Simulation summary

formula; symmetry; system; functional; remark; result
Si(111) with one H on each top Si atom; -; "etch step (*Si)2SiI2 + I(g) → (*Si)SiI3 + *Si• (I• breaking the Si-Si back bond; once the site has reacted with 1 HI), 1.15 nm² slab cell"; r2SCAN+rVV10; the path was followed in a higher electronic state; Si-I distance of the newly formed bond in the product 2.48 angstrom
Al on Si's site with added H near the interface of SiO2 on Si(001); -; 3.6 Å into the Si from interface 1; DFT-r2SCAN; "one site in one model; not checked against measurements"; "binding energy relative to an isolated H atom with the Fermi level at the Si valence band maximum (positive = bound) 2.46 eV; binding energy referenced to a single H atom in vacuum (Fermi level midway between the Si VBM and CBM, positive for exothermic binding) 2.08 eV; hydrogen binding energy referenced to the free atom for a Fermi level at the silicon conduction band edge (positive when bound) 1.70 eV"
gaseous SiMe3(SH); -; name: trimethyl(sulfanyl)silane; binary-encounter-Bethe (BEB) theory on G0W0 levels//ωB97X-D3(BJ); not checked against measurements; "total ionisation cross section σ_ion for 70 eV electrons 17.4 Å²; total ionisation cross section σ_ion for 100 eV electrons 16.5 Å²; total ionisation cross section σ_ion for 200 eV electrons 12.5 Å²; total ionisation cross section σ_ion for 500 eV electrons 7.12 Å²; total ionisation cross section σ_ion for 1000 eV electrons 4.25 Å²"
Al(CH3CH(CH2)CH3)Cp adsorbed on Al/Cu-terminated θ-CuAl2(101); -; -; rev-vdW-DF2; this method missed its lab check; formation energy E_f with respect to solid aluminum and gaseous CH4 and H2 7.31 eV
theta-Al2O3; -; magnesium–magnesium complex (Mg(Al)–Mg(Al)), most stable configuration of each charge state; DFT-r2SCAN; "the supercell may bias an open shell's anisotropy; not checked against measurements"; "biaxial strain coefficient of the formation energy ((001) plane, tensile strain positive) in charge state +1, Fermi energy at the valence-band maximum -250 meV/%; strain sensitivity of the charged-state formation energy at the VBM, q = +1, uniaxial tensile stress along [100], signed per unit tensile strain -67 meV/%"
SiH2I adsorbed on Ni/Si-terminated NiSi(111) precovered with 1.9 Me-amd per nm²; -; 1.54 nm² cell, Me-amd: N,N'-dimethylacetamidinate; RPBE//rev-vdW-DF2; "the same calculation in rev-vdW-DF2 missed its lab check on clean surfaces; the layer rearranges into a higher form than its reference, and a lower one may exist; the search may have missed a lower arrangement of the layer; the clean surface's cell may differ in width"; coverage-induced change in adsorption energy from the clean surface (positive if weaker) 0.27 eV
N-substituted o-Hf0.5Zr0.5O2 (Pca2₁, polar) with N on 3.12% of anion sites and compensating vacancies on 1.56% of O sites; -; in-plane cell vectors of the polar phase's (001) plane scaled by -2% biaxial strain, own orientation of lowest energy, one special quasi-random Hf16Zr16O61N2 cell; r2SCAN+rVV10; -; "V per cation 33.48 Å^3; average in-plane normal stress, (σ1 + σ2)/2, tension positive -1.4 GPa"
the reaction Ti(CH3)Cl3* → Ti(CH2)Cl3* + H* on Al-terminated γ-TiAl(110) precovered with 6.6 C2H5 per nm²; -; 1.37 nm² cell; harmonic transition-state theory on RPBE//rev-vdW-DF2; "the surface itself rearranges; an adsorbed state may be short-lived; the layer rearranges into a higher form than its reference, and a lower one may exist; may include a further rebuilding of the surface; may be too fast, as any rise to the separated fragments isn't counted; the reactant is unbound in this method, so this means little"; "log10 of the forward rate constant in s⁻¹ at 200 °C -25.6; log10 of the forward rate constant in s⁻¹ at 300 °C -19.1; log10 of the forward rate constant in s⁻¹ at 400 °C -14.5"
molybdenum substituting for cobalt at the coincidence interface between Si-terminated CoSi2(111) and N-terminated WC-type TaN(0001); -; 1 solute per 0.86 nm², 7:12 surface unit cell match, twist angle 10.9°, TaN strain -2.2% and -2.2%; DFT-PBEsol; "the same calculation in r2SCAN missed its lab check; an idealized interface, with no sites tried inside the TaN; a lower structure may exist; the clean interface may be only metastable; the conductor would break within itself first; the fracture surfaces are metastable"; ΔW_sep per solute atom (Rice-Wang), solute on the CoSi2 fracture surface, negative for embrittlement 1.56 eV
Ge-substituted α-Ga2O3 (R-3c) ([Ge] = 2.6×10²¹ cm⁻³, 6.25% of Ga sites); -; periodic dopants in charge state q = 0, undoped lattice parameters from r2SCAN, w/o SOC; TASK on r2SCAN geometries; not checked against measurements; EF − EC (undoped host with the same number of electrons in jellium) 1.740 eV
monoclinic HfO2; P21/c, monoclinic; sulfur–yttrium complex (S(O)–Y(Hf)), charge 0, spin 1/2, on the O site with 3 Hf at a mean 2.08 Å, about C1 symmetry, nucleus: S with 2 O at 2.35 to 2.56 Å, 3 Hf at 2.44 to 2.76 Å and 1 Y at 2.90 Å, part of the defect and with the most spin; r2SCAN on HSE06 geometries; "this charge is never the stable one; the isotropic part lacks core polarization"; "A_iso(³³S) 52.1 MHz; dipolar part T of the ³³S hyperfine tensor (A∥ = A_iso + 2T) 57.3 MHz"
Mo(PhEt)2 adsorbed on Mo(321) precovered with 0.6 PhEt per nm²; -; 1.67 nm² cell, PhEt: ethylbenzene; optB88-vdW//rev-vdW-DF2; "the same calculation in rev-vdW-DF2 missed its lab check on clean surfaces; an adsorbate's ring lies on the surface, and has nearly left its metal"; "E_ads (negative if bound) -5.40 eV; coverage-induced change in adsorption energy from the clean surface (positive if weaker) 0.13 eV"